DFT results

WTiO₄ (C2/m) by PBE -> formation energy per atom -2.43 eV per atom
Pb5S4Se (I4/mmm) by WC (remark: doubtful: it includes the strain energy of another functional's geometry) -> formation energy per atom -0.55 eV per atom